First-principles data

[ωB97X-D3(BJ)] gaseous Fe(C2Me2)(CO)4, name: (2-butyne)tetracarbonyliron: shortest Fe-C distance (center to ligand) = 1.796 Å, longest Fe-C distance (center to ligand) = 2.078 Å, smallest C-Fe-C angle = 92 degrees, largest C-Fe-C angle = 171 degrees, smallest C-Fe-C2Me2 angle = 86 degrees, largest C-Fe-C2Me2 angle = 124 degrees